1. t-phase ZrO2 (space group P42/nmc) with 6.25 cation% Sn, epitaxially strained to the (111) plane of the polar phase at 0% biaxial strain, in its own lowest-energy orientation, single Zr30Sn2O64 SQS: HSE06 on r2SCAN+rVV10 geometries (remark: not checked against measurements) calculated energy band gap (counting any defect levels) 5.7 eV
2. periclase (magnesium oxide), Cd dopant on a Mg site, charge +1, spin 1/2, about D2h symmetry, nucleus: O with 6 Mg at 2.09 to 2.12 Å, 2.94 Å from the atom with the most spin, mean of 4 alike: PBEsol on HSE06 geometries a_iso(¹⁷O) -0.52 MHz, anisotropic part b of the ¹⁷O hyperfine interaction (A∥ = a_iso + 2b) -2.40 MHz, ¹⁷O quadrupolar coupling constant CQ 0.19 MHz, spin-up minus spin-down electron count in the atom's Voronoi cell 0.015 electrons
3. anatase (titanium dioxide), Ti vacancy, total spin moment of 2 μB in the 0 charge state and 1 μB in the -1 charge state, with a metastable structure in the -1 charge state: HSE06 hybrid DFT (remark: one charge is never the lowest (negative U); the host also self-traps holes; from an extrapolated curve; such barriers missed their lab check, and real ones can be far lower) classical barrier for hole capture at charge state -1 (configuration-coordinate diagram) 0.08 eV, Marcus barrier for hole capture in charge state -1 0.03 eV
4. 4H-silicon carbide (space group #186), pair made of a Be dopant on a Si site and interstitial O, 4H polytype, charge 0, Cs symmetry, atom: the defect's Be, with 1 O and 2 C as neighbours: r2SCAN meta-GGA ωE (stiffest axis, all other atoms clamped) 920 cm-1, Einstein-oscillator wavenumber ν̃_E for one atom vibrating along its second-stiffest axis in an otherwise rigid lattice 787 cm-1, lowest vibrational wavenumber from the single-atom partial Hessian (all other atoms frozen) 417 cm-1
5. bare Pt(111) slab, C atom (bonded to 3 H and C; one of 2 alike) of intact adsorbed iPrOH, surface coverage 0.94 nm⁻²: RPBE ΔSCF on r2SCAN+rVV10 geometries (remark: not checked against measurements) core-level C 1s binding-energy shift (relative to C bonded to 3 H and C in gaseous iPrOH, a mean over 2 such atoms, after adding the adsorbate-free surface's work function) -0.93 eV
6. amorphous ternary oxide containing indium and gallium in a mole ratio of 1 to 1, O atom (bonded to 1 In and 2 Ga; 3.24 Å from the defect) at interstitial H (charge -1; as H on metal; nearest metals Ga at 1.5 Å, In at 2.3 Å, Ga at 3.2 Å, In at 3.3 Å and Ga at 3.3 Å): r2SCAN meta-GGA (remark: not checked against measurements; a learned potential made the glass; usually not the lowest form at this charge; without the cell's charged background, about 0.2 eV higher per unit of positive charge; with the core hole its sign may differ) O 1s BE shift (initial state only) vs. mean O BE of the defect-free film 0.32 eV, change in the atom's initial-state O 1s binding energy on introducing the defect -0.08 eV
7. tantalum (space group #229), random substitution of tantalum by antimony, c = 12.0/100 per lattice site: DFT (PBEsol) DOS at EF 0.93 states/(eV atom)
8. single N atom inserted into amorphous Ta50Si20N30, mean across simulation boxes, uncorrected for zero-point motion: RPBE on rescaled r2SCAN geometries (remark: not checked against measurements; exchange with the host's own atoms wasn't searched, and may be easier; for H in metallic glasses such barriers are mostly above the measured ones; a learned potential made the glass) activation energy for permeation per atom relative to N2 gas 1.17 eV
9. α-aluminum oxide (space group #167), pair made of a C dopant on an O site and a Mg dopant on an Al site, charge -1, spin 1, about C1 symmetry, nucleus: O with 3 Al at 1.81 to 1.99 Å and 1 Mg at 2.08 Å, 2.65 Å from the atom with the most spin: DD-PBE0 on HSE06 geometries a_iso(¹⁷O) -16.6 MHz, anisotropic part b of the ¹⁷O hyperfine interaction (A∥ = a_iso + 2b) -4.69 MHz, ¹⁷O quadrupolar coupling constant CQ 2.63 MHz, spin-up minus spin-down electron count in the atom's Voronoi cell 0.054 electrons
10. α-cristobalite SiO2(101) with 4.9 single silanols per nm², band of the rock of NH2 bonded to N (mixed with the bend of NH bonded to Mo and N; one mode per cell) at the reacting site after the step O-MoCl4* + N2H4 → O-MoCl3(NHNH2)* + HCl (earlier: MoCl5 binds at O-H and loses Cl as HCl), 1.6 nm² cell: r2SCAN+rVV10 (remark: such values missed their lab check in r2SCAN+rVV10; the product may have lower forms) band position (harmonic approximation) 1221 cm-1, ω_harm (D in place of H) 890 cm-1
11. non-polar orthorhombic (Pbcn) Hf0.75Zr0.25O2 with Ca on 3.12% of the cation sites and compensating vacancies on 1.56% of the O sites, stress-free, one quasi-random Hf23Zr8CaO63 cell: r2SCAN+rVV10 (remark: not checked against measurements) pseudocubic short-axis length 4.963 angstrom, second-longest pseudocubic lattice parameter 5.196 angstrom, largest pseudocubic lattice parameter 5.645 angstrom
12. F adatom on freestanding monolayer 2H-WSe2 under 4% biaxial tensile strain: rev-vdW-DF2 (remark: the same atoms are lower as another defect; such values missed their lab check) (0/1+) defect level above the top of the valence band 0.10 eV, (0/1+) defect level below the bottom of the conduction band 1.00 eV, ε(+1/0) vs. vacuum -5.33 eV
13. Mg_2/(2×1)-O/Mo(110) (θ_O = 0.5 ML, O at 3-fold hollow sites), best structure found, including reacted configurations: RPBE (remark: the same calculation in r2SCAN+rVV10 missed its lab check; it reacts with the surface, and a lower structure may well be missing) binding energy per atom relative to isolated adatoms (positive = bound) 0.16 eV, ΔE per atom relative to bulk metal -0.23 eV, Eb/n relative to isolated gas-phase atoms (positive = bound) 1.57 eV
14. tungsten carbide (space group #187), WC-type phase, uniaxially strained normal to (10-10), no Poisson relaxation: r2SCAN meta-GGA small-strain constrained modulus 737 GPa
15. AlN(0001) with NH2 on three in four of the top Al atoms and NH3 on the rest, one impact of a neutral 50 eV Ar atom, incident along the normal, on a line that passes 0.88 Å from H 0.5 Å above the top and 0.77 Å from H 0.3 Å above the top, slab at 0 K: RPBE on r2SCAN geometries (remark: not checked against measurements; a longer run might end differently; one trajectory, not a mean) net impact-induced energy change after slab relaxation, counting departed species at rest and taking the unimpacted slab plus free projectile as zero 7.21 eV
16. C-site B near the boundary between SiO2 and polar-face 4H-SiC, within the 4H-SiC layer, 1.3 Å from its Si-polar (0001) face adjoining SiO2 at interface 1, site bonded to 4 Si: r2SCAN meta-GGA (remark: one site in one model; includes a wider rearrangement of the stack; the same calculation in HSE06 missed its lab check) effective electron correlation energy, U_eff, of the defect in charge state 0 1.84 eV